DFT results

According to PBEsol, HfWVN<sub>3</sub> (No. 44) has a ρ<sub>calc</sub> of 12.04 g/cm³, a nearest-neighbor distance averaged over all atoms of 2.084 Å, a lattice constant a of 3.048 Å and an average of the 6 shortest interatomic distances from the W site of 2.135 Å. At the r²SCAN level, CoFeB<sub>2</sub> (No. 38) shows a ρ<sub>calc</sub> of 7.285 g/cm³, a nearest-neighbor distance averaged over all atoms of 1.955 Å, a lattice constant a of 2.965 Å, a unit cell dimension b of 2.878 Å, a c-axis length of 7.289 Å and an average of the 7 shortest interatomic distances from the Fe site of 2.120 Å. At the r²SCAN level, Nb5Ni (P4/mmm) shows a ρ<sub>calc</sub> of 8.635 g/cm³, a nearest-neighbor distance averaged over all atoms of 2.775 Å, a lattice constant a of 3.280 Å, a c-axis length of 9.351 Å and an average of the 8 shortest interatomic distances from the Ni site of 2.722 Å. According to r²SCAN, Ba4Si3O10 (I4/mmm) has a ρ<sub>calc</sub> of 6.383 g/cm³, a nearest-neighbor distance averaged over all atoms of 2.046 Å, a lattice constant a of 3.830 Å, a c-axis length of 28.14 Å and an average of the 6 shortest interatomic distances from the Si site of 1.887 Å.